Computed values

InGaZnO4 (R3m) with Lu on 25% of the Ga sites (3.1×10²¹ cm⁻³), crystal with Ga and Zn in separate layers, periodic array of neutral dopants, at the undoped r2SCAN lattice, no spin-orbit coupling / HSE06 on r²SCAN geometries (remark: not checked against measurements) / number of free carriers per dopant atom in the host bands: 0.00 / computed band gap Eg of the undoped host: 2.996 eV / computed bandgap from the top of the filled bands to the bottom of the empty bands in the doped cell, on the sampled k-mesh: 3.160 eV
dissociation of Mo(N(CH3)2)2* into Mo(N(CH3)2)* and N(CH3)2* on Mo(111) / harmonic transition-state theory on RPBE//rev-vdW-DF2 / log10 of the forward rate coefficient in s⁻¹ at 200 °C: 9.4 / log10 of the forward rate coefficient in s⁻¹ at 300 °C: 10.2 / log10 of the forward rate coefficient in s⁻¹ at 400 °C: 10.7 / base-10 logarithm of the per-site reverse rate constant in s⁻¹ at 300 °C and unit coverages: 11.2
pristine Cu(111), Sn atom (in ClSn; bonded to Cl, and to 3 Cu of the surface) of reacted SnCl4 (split into Cl2Sn (on Cu) and 2 × Cl (on Cu)), coverage 1.14 per nm² / r²SCAN ΔSCF on r²SCAN+rVV10 geometries (remark: its lab check passed, but had no case like this; its calibration, in a metal, may not carry over; other products may be lower) / Sn 3d5/2 core-level binding energy (CLBE, Fermi-level reference, aligned to one measured peak): 485.66 eV
Si(001)–SiO2 interface model 3, Si vacancy (charge 0; 8.8 Å into the Si from the interface; nearest its centre are Si at 2.0 Å, Si at 2.0 Å and Si at 2.0 Å) in a stack / PBEsol on HSE06 geometries (remark: atoms' shifts narrowly missed their lab check; one small model of the interface) / defect-induced initial-state Si 2p binding-energy shift averaged over 2 atoms 2.0 Å from the defect center (lower-valued of 2 site types at that distance): 0.38 eV / defect-induced ΔEB(Si 2p) (initial state, averaged over 2 atoms 2.0 Å from the defect center, higher of 2 distinct values there): 0.55 eV / defect-induced initial-state Si 2p binding-energy shift averaged over 3 atoms 3.5 Å from the defect center (lower-valued of 2 site types at that distance): 0.24 eV / defect-induced Si 2p core-level binding energy shift (initial-state approximation, single atom at 3.5 Å from the defect centre, higher-valued of 2 groups there): 0.29 eV / defect-induced initial-state Si 2p binding-energy shift averaged over 3 atoms 3.8 Å from the defect center (lower-valued of 2 site types at that distance): -0.14 eV / defect-induced ΔEB(Si 2p) (initial state, averaged over 4 atoms 3.8 Å from the defect center, higher of 2 distinct values there): -0.08 eV
amorphous Al2O3 with 7.2 OH per nm², reaction O-H* + Ta(NMe2)5 → O-Ta(NMe2)4* + HNMe2 (Ta(NMe2)5 = pentakis(dimethylamido)tantalum), 1.11 nm² cell / rev-vdW-DF2//r²SCAN+rVV10 (remark: not checked against measurements; one patch of a glass that a learned potential made; other bonds change too; the slab has a lower form) / ΔE, separated reactants → adsorbed products: -1.97 eV / reaction energy including product desorption, relative to the separated reactants: -1.19 eV / by-product desorption energy: 0.78 eV
Ag (space group Fm-3m), Hf on Ag's site at the intrinsic stacking fault on (111), relative to its site in the bulk / RPBE on rescaled r²SCAN geometries (VASP) (remark: not checked against measurements) / relative energy of the site with local hexagonal stacking at a distance of 1.2 Å from the middle of the fault: 0.021 eV / relative energy of the site with local cubic stacking at a distance of 3.6 Å from the middle of the fault: 0.004 eV
perovskite NaTaO3, (001) film at -3% biaxial strain, space group Pna21 / PBEsol (remark: not checked against measurements) / ΔE_strain relative to the unstrained structure: 99.6 meV per formula unit / mean in-plane stress (positive for tension): -9.2 GPa
cubic NiAl (nickel monoaluminide) (space group Pm-3m), [1-11]-oriented step edge on the (110) face, unreconstructed, one layer high, from the vicinal (4 3 -1) surface with terraces 8.2 Å wide / PBEsol (remark: such dipoles came out smaller than the few measured ones) / step dipole per period along the edge (positive values lower the work function): 0.174 D
first transition state in the aqueous cleavage of the Si-O bond of Si(OH)3-OAl(OH)2(H2O) (a cluster model of a silicate of Al) by HF2⁻, 3 further explicit waters, etchant at 1 mol/L, associative path; at this point: Si-F forms and H transfer / ωB97M-V/SMD//B3LYP-D4 / Si–O(leaving group) Wiberg bond index: 0.77 / charge of the central Si in Knizia's intrinsic atomic orbital scheme: 1.91 e / IAO charge on the leaving O: -1.07 e / Si-F Wiberg bond order (forming bond): 0.22
wurtzite gallium(III) nitride, O at an interstitial site (O_i), charge +1, 1 unpaired electron, no free-carrier scattering, 1e20 defects/cm³ / r²SCAN + T-matrix and Boltzmann transport (remark: this method missed its lab check on dopants that give free carriers; the defect's scattering is probably a little low; leaves out scattering by the defect's spin or reorientation) / 300 K lattice thermal conductivity k⊥c: 137 W/m·K / lattice thermal conductivity along the c axis at 300 K: 133 W/m·K
charge-compensated Sc-doped tetragonal HfO2 (P42/nmc) with Sc on 18.8% of cation sites and vacancies on 4.69% of O sites, stress-free, one quasi-random Hf26Sc6O61 cell / r²SCAN+rVV10 (remark: the tetragonal cell is distorted, and is tetragonal only on average; nearer to cubic than to tetragonal) / mean Born charge of scandium: 3.88 e / mean Born charge of hafnium: 5.15 e / mean Born charge of oxygen: -2.58 e
monoclinic HfO2 (space group P21/c), interstitial Hf, charge -1, spin 1/2, about C1 symmetry, nucleus: Hf with 7 O at 2.12 to 2.28 Å and 1 Hf at 2.65 Å, 2.65 Å from the atom with the most spin / PBEsol on HSE06 geometries (remark: hardly checked against measurements for such a metal; the orbital term is left out, and may be large; the isotropic part lacks core polarization) / A_iso(¹⁷⁷Hf): 50.3 MHz / ¹⁷⁷Hf dipolar HFC A_dip (A∥ = A_iso + 2A_dip): 9.24 MHz